When the etch step F2(g) → F (on a further Si) + F (on its neighbour Si and a further Ge), with the surface's Si-Ge parted (the first reaction of F2 near the Si-Ge dimer bond of (*Ge)(*GeF)(*Si)SiF) on Si0.5Ge0.5(100)-(2×1) with its dimer atoms each bearing one F (initial Si site coordination: 1 F at 1.59 Å + 1 Si at 2.36 Å + 2 Ge at 2.39/2.47 Å, A_cell = 1.22 nm²) is calculated with HSE06-D3(BJ)//r²SCAN+rVV10 (remark: not checked against measurements; one random arrangement of the alloy), the adsorption energy before reaction (negative if bound) is 0.01 eV and the reaction energy (from the separated reactants to the product) is -5.35 eV.

When the removal of one surface atom as Ru(g) on initially clean Ru(10-10) after adsorption of 8.7 O atoms per nm² (0.92 nm² supercell) is calculated with rev-vdW-DF2//r²SCAN+rVV10 (remark: not checked against measurements; an upper bound; r2SCAN+rVV10's magnetism here may be an artefact), the removal energy (at the easiest site found, with any ligands taken from the surface) is 8.41 eV.

We ran ωB97M(2) with measured sublimation enthalpies and rev-vdW-DF2's formation energy of the solid on the reaction Co(iPr-dad)2(g) + 3/2 SiH3Cl(g) → CoSi(s) + 2 CH3CH(CH3)NCCHNC(CH3)CH3(g) + 1/2 SiHCl3(g) + 4 H2(g) (iPr-dad: 1,4-diisopropyl-1,4-diazabutadiene) (remark: the same calculation in ωB97M-V missed its lab check) and found that its reaction enthalpy at 298 K is 2.41 eV.

We ran ωB97M-V/SMD//B3LYP-D4 on Nb-O bond breaking by HCl(aq) in Nb2O5 modeled as a NbO(OH)2-ONbO(OH)2 cluster (explicit solvation by 3 extra waters, 1 molar etchant in preassociated form, bond from metal to entering group formed first) (remark: this method missed its lab check; includes the metal's uptake of water; the metal may hold too few waters; forms with a further bridge, which can be much lower, were left out) and found that its Gibbs energy of the product complex relative to the separated reactants (25 °C) is -14.6 kJ/mol.

We ran PBEsol ΔSCF on r²SCAN+rVV10 geometries on a surface O atom (bonded to 3 Hf, and to Hf of the adsorbate; 1.3 Å below the adsorbate-free surface's top heavy atom) beside the adsorbed product of the step O-Hf(NEt2)3* + H2O → O-Hf(NEt2)2(OH)* + HNEt2 (earlier: Hf(NEt2)4 binds at O-H and loses NEt2 as HNEt2) on hydroxylated m-HfO2(-111) with terminal and bridging OH coverages of 2.3 and 2.3 nm⁻² (adsorption density 0.76 nm⁻²) (remark: its lab check passed, but had no case like this; the product may have lower forms) and found that its core-level O 1s binding energy (from the vacuum level of the adsorbate-free surface, calibrated to one measured line) is 535.21 eV and its core-level O 1s binding-energy shift (relative to the substrate's own line) is -0.14 eV.

We ran scalar-relativistic CCSD(T) on the isolated neutral Os–Pb diatomic system (lowest state identified, atoms colliding head-on, vs. initial relative kinetic energy) (remark: not checked against measurements) and found that its distance of closest approach (at 300 eV) is 1.045 Å.

When the aqueous cleavage of the Ge-O bond of Ge(OH)2F-OSiH3 (a cluster model of SiGe's oxide) by HCl (3 further explicit waters, etchant at 1 mol/L, its parts already together, associative path) is calculated with ωB97M-V/SMD//B3LYP-D4 (remark: this method missed its lab check), the gas-phase electronic part of the Gibbs energy barrier at 25 °C is -107.9 kJ/mol, the continuum solvation part of the Gibbs energy barrier at 25 °C is 70.6 kJ/mol, the zero-point part of the Gibbs energy barrier at 25 °C is 10.3 kJ/mol, the thermal enthalpy part of the Gibbs energy barrier at 25 °C is 0.9 kJ/mol and the entropic (-TΔS) part of the Gibbs energy barrier at 25 °C is 52.7 kJ/mol.

When CHF3 on bare beta-Ga2O3(010) (adsorbed as the whole molecule, 0.73 per square nanometre) is calculated with ωB97M-V//r²SCAN+rVV10 (remark: not checked against measurements; the surface is metastable, as it has a lower form), the adsorption energy (negative if bound) is -0.67 eV.

When the reaction Ta((CH3)3CN)(N(CH3)2)3(NH2)* → Ta((CH3)3CN)(N(CH3)2)2(NH2)* + N(CH3)2* on N-terminated ε-TaN(10-11) is calculated with RPBE//rev-vdW-DF2, the activation barrier from the adsorbed reactant is 0.63 eV.

We ran DFT-PBEsol on a 4-atom Sn cluster on monolayer WSe2 (unreacted with the surface) (remark: the same calculation in r2SCAN+rVV10 missed its lab check; the flat form isn't level) and found that its energy of the heaped or upright form less the flat-lying form is 0.74 eV.

We ran ωB97X-D3(BJ) on the gas-phase reaction Ru(tmm)(CO)2 + Si(OOH)(OSiH3)3 → RuH(OOSi(OSiH3)3)(tmm)(CO)2 (second reactant: a molecular model of a hydroperoxide; surface modeled: silica; tmm: trimethylenemethane) (remark: a species has a lower, rearranged form) and found that its Hirshfeld charge on the Ru in the product is 0.41 e.

We ran r²SCAN+rVV10 on rescaled r²SCAN geometries on H trapped at a vacancy of Si in orthorhombic TiSi2 (titanium disilicide) [Fddd] (H coordinated by 1 Si and 2 Ti, vacancy formation energy included, H referenced to H2 gas and removed Si to elemental Si) (remark: not checked against measurements) and found that its solution energy (without zero-point energy) is 2.33 eV and its solution energy (with zero-point energy from r2SCAN) is 2.36 eV.

When Ga in place of one Si atom 4.4 Å below the Si-terminated tetragonal MoSi2(112) surface is calculated with rev-vdW-DF2, the height of Ga above the clean surface's top atoms is -4.33 Å, the displacement of Ga from the lattice site is 0.04 Å, the distance from Ga to the nearest Si is 2.62 Å, the distance from Ga to the nearest Mo is 2.64 Å, the Bader charge of Ga is 0.11 e and the largest displacement of a host atom is 0.06 Å.

We ran DFT-r2SCAN on an O atom (neighbours Ga at 1.94 Å (which has 5 O), In at 2.05 Å (4 O), In at 2.17 Å (6 O), In at 2.34 Å (6 O)) in amorphous In-Ga-Zn-O (In:Ga:Zn = 2:2:1) (defect-free, melt-quenched sample 7) (remark: not checked against measurements; a learned potential made the glass) and found that its initial-state O 1s binding-energy shift (relative to its element's mean in the defect-free film) is 0.52 eV.

When the gas-phase dissociative electron attachment e⁻ + SnH2(OMe) → SnH(OMe) + H⁻ is calculated with CCSD(T)//ωB97X-D3(BJ) (remark: not checked against measurements), the thermochemical threshold energy at 0 K is 0.73 eV.

When the etch step (*O)SiF3 + H2O(g) → *OH + SiF3(OH)(g) (H2O breaking the last Si-O back bond; once the site has reacted with 1 HF) on amorphous SiO2 with 4.1 F per nm² (at the Si that starts bonded to F at 1.56, F at 1.57, F at 1.57 and O at 1.61 Å, whose 1.61 Å bond breaks, 1.45 nm² cell) is calculated with r²SCAN+rVV10 (remark: one patch of a glass that a learned potential made; one site of one small amorphous model; the surface is metastable, as it has a lower form), the change in the cell's outward dipole (at the transition state, from the surface before the step) is -0.10 e Å and the change in the cell's outward dipole (after the step, with any gaseous product gone, from the surface before the step) is 0.40 e Å.

We ran transition-state theory on HSE06-D3(BJ)//r²SCAN+rVV10 on the reaction Ru(CO)3(tmm·H)* + H2 → RuH(CO)3* + tmm·H2 on hydroxylated monoclinic ZrO2(-111), with 4.5 bridging OH per nm², carrying the product of O-H* + Ru(tmm)(CO)3 → O-Ru(CO)3(tmm·H)* (1.33 nm² cell, gas at 10 Pa) (remark: not checked against measurements; with estimated vibrations) and found that its log10 of the rate constant of the reaction from the adsorbed state in s⁻¹ (250 °C) is 0.5.

We ran PBEsol on rescaled r²SCAN geometries on a free-standing 1.18 nm thick (111) film of Al3Sc [Pm-3m] (5 atomic layers, 300 K, current along [10-1]) (remark: not checked against measurements) and found that its ballistic conductance per width is 5.30 G₀/nm, its ballistic conductance per cross-sectional area is 0.349 ×10¹⁵ S/m², its ratio to the bulk's ballistic conductance per area is 0.606 and its ratio to the bulk's conductivity (at the same constant relaxation time) is 0.330.

We ran DFT-r2SCAN on a Zn atom (bonded to 4 O; 3.89 Å from the defect) at an O vacancy holding one H (charge -1; as H on metal; the missing O was bonded to 4 Zn; nearest metals Zn at 1.1 Å, Zn at 1.6 Å, Zn at 2.2 Å, Zn at 3.2 Å and Zn at 3.3 Å) in amorphous In-Ga-Zn oxide (In:Ga:Zn = 1:1:4) (remark: such values missed their lab check; a learned potential made the glass; metals trap two of the electrons, and in HSE06 such forms are almost never as stable as charge +1; includes a lasting rearrangement of the glass) and found that its quadrupole coupling C_Q of ⁶⁷Zn is 34.5 MHz and its field-gradient asymmetry η is 0.46.

We ran rev-vdW-DF2//r²SCAN+rVV10 on the etch step CH3F(g) → CH3 (on 1 O) + F (on 1 Ti) (CH3F breaking its C-F bond) on bare anatase TiO2(101) (1.16 nm² cell) (remark: not checked against measurements) and found that its adsorption energy before reaction (negative if bound) is -0.51 eV and its reaction energy (from the separated reactants to the product) is -1.14 eV.

When a Pca2_1 ZrO2(001) ferroelectric capacitor with NiAl(110) top and bottom electrodes in short circuit (thickness 8 cation planes, CsCl-structured NiAl strained in plane to the ferroelectric, atomically sharp interfaces, monodomain, polarization with respect to the cubic fluorite phase) is calculated with r²SCAN+rVV10 (remark: not checked against measurements), the mean out-of-plane polar cation-anion offset in the bulk is 0.29 Å.

We ran transition-state theory on ωB97M-V//r²SCAN+rVV10 on the reaction N-H* + HBpin → N-B(pin)* + H2 (HBpin = pinacolborane) on amorphous Si3N4 with 4.3 NH2 and 4.3 NH per nm² (1.16 nm² cell, gas at 10 Pa) (remark: r2SCAN+rVV10 missed its lab check on sticking probabilities; its edge-sharing tetrahedra may be unusually reactive; one patch of a glass that a learned potential made; the slab has a lower form) and found that its Arrhenius activation energy of the reaction from the adsorbed state (250 °C) is 1.11 eV, its log10 of the rate constant of the reaction from the adsorbed state in s⁻¹ (250 °C) is 1.7, its log10 of the reverse rate constant in s⁻¹ (250 °C) is -5.4 and its log10 of the reaction probability per collision (250 °C) is -8.1.

We ran r²SCAN+rVV10 on tricarbonyl(trimethylenemethane)ruthenium adsorbed on a full inhibitor layer of butylphosphonic acid (bound by BuPO3H2 → PC4H10O3* + ½ H2; 5.4 per nm²), less one molecule per cell, on pristine Cu(111) (surface cell area 1.48 nm²) (remark: the reference layer relaxed to a lower form) and found that its shortest distance from the molecule's O to an inhibitor's H is 2.48 Å, its height of the precursor's Ru above the undisturbed layer's top heavy atom is 2.1 Å and its net Bader charge of the adsorbed molecule is -0.01 e.

When the exchange reaction SiBr4(g) + BH3(g) → SiHBr3(g) + BH2Br(g) is calculated with transition-state theory with Eckart tunneling on ωB97M-V//ωB97X-D3(BJ) (remark: not checked against measurements), the log10 of the rate constant in cm³ molecule⁻¹ s⁻¹ (100 °C, high-pressure limit) is -21.7, the log10 of the rate constant in cm³ molecule⁻¹ s⁻¹ (200 °C, high-pressure limit) is -19.8, the log10 of the rate constant in cm³ molecule⁻¹ s⁻¹ (300 °C, high-pressure limit) is -18.6 and the log10 of the rate constant in cm³ molecule⁻¹ s⁻¹ (400 °C, high-pressure limit) is -17.7.

When a N_O center in cubic yttria [Ia-3] (charge +2, spin 1/2, about C1 symmetry, nucleus: Y with 5 O at 2.17 to 2.28 Å and 1 N at 2.55 Å, 2.55 Å from the atom with the most spin, mean of 2 alike) is calculated with DFT-HSE06, the net spin on the atom (in its Voronoi cell) is 0.018 electrons, the net s spin on the atom (in its PAW sphere) is 0.002 electrons, the net p spin on the atom (in its PAW sphere) is 0.014 electrons, the net d spin on the atom (in its PAW sphere) is 0.009 electrons and the net f spin on the atom (in its PAW sphere) is 0.003 electrons.

When MeOH adsorbed on fluorinated α-Al2O3(0001), with 15.3 bridging F per nm² (adsorbed as the whole molecule, 0.73 per square nanometre) is calculated with r²SCAN+rVV10, the shortest nonbonded distance from adsorbate O to surface Al is 3.12 Å, the largest change in C-H bond length on adsorption is -0.007 Å, the largest change in C-O bond length on adsorption is 0.004 Å and the largest change in O-H bond length on adsorption is 0.001 Å.

When the reaction Cl* + H* → HCl(g) (recombinative desorption) at an atom of a step's edge and the lower terrace's nearest (Si-Cl and C-H) on 4H-SiC(000-1) with single-bilayer steps and hydrogen passivation everywhere but the reaction site (2.62 nm² supercell) is calculated with transition-state theory on r²SCAN+rVV10 (remark: this method missed its lab check on barriers; the products lie above the transition state; the saddle may be that of another motion), the log10 of the rate constant of crossing the barrier in s⁻¹ (1100 °C) is 0.4, the log10 of the rate constant of crossing the barrier in s⁻¹ (1350 °C) is 2.8 and the log10 of the rate constant of crossing the barrier in s⁻¹ (1600 °C) is 4.5.

We ran RPBE on Ta migration by the vacancy mechanism in hcp Co [P63/mmc] (path: the lowest for long-range travel, on Co's site, paired with a vacancy of Co) (remark: a rival form or path lies close; this method missed its lab check) and found that its migration volume (positive if pressure raises the barrier) is 2.7 Å³, its slope of the migration barrier with tensile biaxial strain in the (001) plane is -31 meV/%, its slope of the migration barrier with tensile strain under uniaxial stress along [100] (minimum over orientations) is -46 meV/% and its slope of the migration barrier with tensile strain under uniaxial stress along [100] (maximum over orientations) is 49 meV/%.

When a C atom (bonded to 3 H and Al) of intact adsorbed AlMe2(OiPr) on bare Mo(110) (coverage 0.89 per nm²) is calculated with PBEsol ΔSCF on r²SCAN+rVV10 geometries (remark: not checked against measurements; at best metastable, as a reacted form is lower), the core-level C 1s binding-energy shift (relative to C bonded to 3 H and Al in gaseous AlMe2(OiPr), after adding the adsorbate-free surface's work function) is -1.36 eV.

When the gas-phase abstraction Ni(acac)2 + CH3 → Ni(CH3C(O)CHC(CH2)O)(acac) + CH4 (acac: acetylacetonate) is calculated with PBE0-D3(BJ)//ωB97X-D3(BJ) (remark: the same calculation in ωB97M-V missed its lab check on activation energies; a ground state's spin is unsure), the activation enthalpy at 298 K (from separated reactants, quartet path) is 22.6 kJ/mol.

We ran r²SCAN ΔSCF on r²SCAN+rVV10 geometries on a Zn atom (bonded to 2 C, and to O and Zn of the surface) of intact adsorbed ZnMe2 on bare amorphous InGaZnO4 (coverage 0.86 per nm²) (remark: its lab check passed, but had no case like this; one small patch, and a learned potential made the glass; at best metastable, as a reacted form is lower) and found that its core-level Zn 2p3/2 binding-energy shift (relative to the substrate's own line) is 0.89 eV, its initial-state part of the Zn 2p3/2 shift (relative to the substrate's own line) is 1.06 eV and its final-state (screening) part of the Zn 2p3/2 shift (relative to the substrate's own line) is -0.17 eV.

When the gas-phase reaction Si3H8 → Si(SiH3)2 + H2 is calculated with PBE0-D3(BJ), the reaction enthalpy at 298 K is 236.8 kJ/mol and the reaction entropy at 298 K and 1 bar is 127 J/(mol K).